Simulation summary

r2SCAN run on RbMgAs [P4/nmm, #129] finished: heat of formation = -0.83 eV/atom
PBEsol run on Pt2AuSn4 [R-3m, #166], +1% equibiaxial strain in (0001) finished: volume per atom = 22.0 Å³/atom
HSE06 run on TiCoGe [P63mc, #186] finished: lowest optical phonon frequency at Γ (imaginary shown as negative) = 114.8 1/cm
PBEsol+DMFT run on Hf2VAl [P4/mmm, #123] finished: largest local d moment surviving at long times in the paramagnet = 1.276 Bohr magnetons, max. d-shell μ_inst = 2.188 Bohr magnetons, effective mass enhancement = 2.052
HSE06 run on Co4RhNiAl6 [Imm2, #44], uniaxially strained by +1% along [001] finished: net spin moment = 0.29 μB/atom
HSE06 run on indium sulfide (In2S3) [Cc, #9] finished: lattice parameter a = 12.22 Å, lattice constant b = 7.005 Å, c = 7.431 Å, crystallographic density Dx = 4.042 g/cm3, mean nearest-neighbor separation = 2.455 Å, angle between the a and c axes of the conventional cell = 122.7 degrees; vs measured: In2S3 (β, I41/amd): density 4.61 g/cm³
r2SCAN+SOC run on MgZr8 [P6/mmm, #191] finished: volume per atom = 22.7 Å³/atom
rev-vdW-DF2 run on W3Se2Te4 [P-6m2, #187] finished: heat of formation = -0.18 eV/atom
r2SCAN run on Mg2MnSe3 [Imm2], spins up-up-down finished: maximum local spin moment = 4.406 Bohr magnetons, energy relative to the solution from a ferromagnetic initial guess = -23.35 meV per Mn atom
MS2 run on Zn2LaSi2 [P4/mmm, #123] finished: near-Fermi-level density of states (DOS, window half-width ≈ 0.2 eV) = 0.306 states/eV per atom
r2SCAN run on ordered Cd0.6Zn0.4Se0.6Te0.4 [Cm, #8], uniaxially strained by -1.5% along [100] finished: E_strain = 1.315 meV/atom, tension-positive uniaxial stress = -0.895 GPa
PBEsol run on Cd3BeSe4 [R3m] finished: hole effective mass (harmonic mean over directions) = 0.213 m_0, Voigt–Reuss–Hill shear modulus = 16.86 GPa, Young's modulus (Voigt–Reuss–Hill average) = 45.88 GPa, C11 = 73.64 GPa, C12 = 41.01 GPa